DFT results

compound	case	functional	remark	smallest unit cell dimension [Å]	intermediate lattice parameter [Å]	max(a, b, c) [Å]	V per formula unit [Å³]	largest deviation of an atom from its ideal position [Å]
defect-pyrochlore CaHfO3	stress-free, space group P1	r²SCAN+rVV10	not checked against measurements; the defect-pyrochlore cell is probably only metastable; the defect-pyrochlore cell is partly reconstructed; the defect-pyrochlore cell's phonons weren't tested	9.411	9.615	11.341	63.79	1.80
CaZrO3 with the defect pyrochlore structure	stress-free, space group Fd-3m	r²SCAN+rVV10	not checked against measurements; the defect-pyrochlore cell is probably only metastable; the defect-pyrochlore cell's phonons weren't tested	10.459	10.459	10.459	71.51	0.31